Simulation summary

| compound | space group | case | method | remark | result |
|---|---|---|---|---|---|
| Se4 Sn1 Ti1 | P3m1, #156 | As substitutional on Se (site 3 of 4), sublattice concentration 1/16 | LDA | - | calculated gap between filled and empty levels 0.000 eV |
| Al6 As2 P1 Sb3 | P3m1, #156 | neutral Al-on-Sb antisite (site 1 of 3), simulation box of 48 atoms | PBE | - | calculated gap between filled and empty levels 0.000 eV |
| Al8 Ba1 Sr1 | C2/m, #12 | - | PBE | - | calculated gap between filled and empty levels 0.000 eV |
| CdZn3O4 | P3m1 | P substituting for O (site 2 of 4), 1 in 16 | PBE+D3 | - | calculated gap between filled and empty levels 0.000 eV |
| Ge7 Si5 | P3m1, #156 | P substitutional on Si (site 5 of 5), 20% P substitution | LDA | - | calculated gap between filled and empty levels 0.000 eV |
| Hf2 S6 Sn1 | - | neutral Sn-on-S antisite (next to 2 Hf and 1 Sn) in a sheet, simulation box of 27 atoms | WC | doubtful: the k-points may have missed a band edge, or a crossing of bands | calculated gap between filled and empty levels 0.128 eV |
| Ge2 Si1 Sn1 | P4̄m2, #115 | Ga substitutional on Sn, sublattice concentration 1/8 | WC | - | calculated gap between filled and empty levels 0.000 eV |
| Ti3NiO6 | R3 | N substituting for O (site 1 of 2), 16.7% N | PBEsol | - | calculated gap between filled and empty levels 0.000 eV |
| Al2 Ga3 In1 P6 | P1, #1 | neutral missing P atom (site 6 of 6), simulation box of 24 atoms | PBE | - | calculated gap between filled and empty levels 0.000 eV |
| GeSi5C6 | P3m1 | neutral Si vacancy (site 3 of 5), 48-atom cell | B3LYP | - | calculated gap between filled and empty levels 1.358 eV |
| As2 Ta1 | C2/m, #12 | P substitutional on As (5-fold site), 4.17% P substitution | PBE | - | calculated gap between filled and empty levels 0.000 eV |
| Mg3 Sb2 | P3̄m1, #164 | In substitutional on Mg (7-fold site), sublattice concentration 1/27 | PBEsol | - | calculated gap between filled and empty levels 0.000 eV |
| HfZrS4 | P-3m1 | neutral Hf interstitial, 36-atom cell | PBE | - | calculated gap between filled and empty levels 0.000 eV |
| C | - | B on a lattice site in a sheet, in-plane ε_xx = ε_yy = +3.2%, 1/32 substitution | PBE | - | calculated gap between filled and empty levels 0.000 eV |
| pyrite-type OsS2 | Pa-3 | Ta substituting for Os, 12.5% Ta | HSE06 | doubtful: the moment doesn't fit the electron count, so bands are partly filled on this k-mesh | calculated gap between filled and empty levels 0.000 eV; net spin moment of the cell 1.25 μB; largest spin moment on one atom 0.720 μB |
| Ge4Si | C2/m | neutral Ge vacancy (site 4 of 4), 30-atom cell | PBE | - | calculated gap between filled and empty levels 0.000 eV |
| PbGeSi14 | P-42m | - | revPBE | - | calculated gap between filled and empty levels 0.058 eV |
| Ca1 Ga4 O7 | C2/c, #15 | neutral missing Ga atom (site 2 of 2), simulation box of 24 atoms | HSE06@PBE | - | calculated gap between filled and empty levels 2.052 eV; net spin moment of the cell 3 μB; largest spin moment on one atom 0.459 μB |
| Hf2 S2 Se4 Zr1 | P3m1, #156 | Sb substitutional on Se (site 3 of 4), sublattice concentration 1/16 | LAK | - | calculated gap between filled and empty levels 0.000 eV |
| Ga3 In1 S1 Se3 | P3m1, #156 | neutral S interstitial, simulation box of 32 atoms | HSE06@PBE | - | calculated gap between filled and empty levels 1.368 eV |
| Ge5 Si1 | I4̄m2, #119 | - | revPBE | - | calculated gap between filled and empty levels 0.190 eV |
| S4 Sn1 Ti1 | P3̄m1, #164 | In substitutional on Ti, sublattice concentration 1/4 | PBE+D3(BJ) | - | calculated gap between filled and empty levels 0.000 eV |
| Ba2AlTaO6 | P4/mmm | neutral Ba vacancy, 40-atom cell | HSE06 | - | calculated gap between filled and empty levels 0.000 eV; largest spin moment on one atom 0.301 μB |
| As2 K4 Zn1 | R3̄m, #166 | neutral As-on-Zn antisite, simulation box of 28 atoms | HSE06@PBE | - | calculated gap between filled and empty levels 0.958 eV; net spin moment of the cell 1 μB; largest spin moment on one atom 0.132 μB |
| W3MoSe6Te2 | Pmm2 | P substituting for Se (site 3 of 3), 1 in 12 | PBE+D3(BJ) | - | calculated gap between filled and empty levels 0.000 eV |
| Ga2 In1 N3 | P3m1, #156 | neutral missing Ga atom (site 1 of 4), simulation box of 36 atoms | PBE | - | calculated gap between filled and empty levels 0.000 eV |
| WMoS2Se2 | P-6m2 | neutral Mo vacancy, 24-atom cell | PBEsol | doubtful: the moment doesn't fit the electron count, so bands are partly filled on this k-mesh | calculated gap between filled and empty levels 0.000 eV |
| As2 In3 Sb1 | P3m1, #156 | - | r²SCAN | - | calculated gap between filled and empty levels 0.000 eV |
| As4 Ga3 In2 P1 | I4̄m2, #119 | Se substitutional on As (next to 2 Ga and 2 In), 25% Se substitution | PBEsol | - | calculated gap between filled and empty levels 0.000 eV |
| Al1 In2 N4 Y1 | P3m1, #156 | neutral missing In atom (site 2 of 2), biaxially strained by +1.5% in the (0001) plane (ordered-cell indices), supercell of 32 atoms | HSE03 | - | calculated gap between filled and empty levels 0.775 eV; net spin moment of the cell 3 μB; largest spin moment on one atom 0.554 μB |
| Al1 In3 P3 Sb1 | R3m, #160 | - | HSE06 | - | calculated gap between filled and empty levels 0.195 eV |
| As2 Cd1 | I4₁22, #98 | neutral As-on-Cd antisite, simulation box of 24 atoms | PBEsol | doubtful: the moment doesn't fit the electron count, so bands are partly filled on this k-mesh | calculated gap between filled and empty levels 0.000 eV |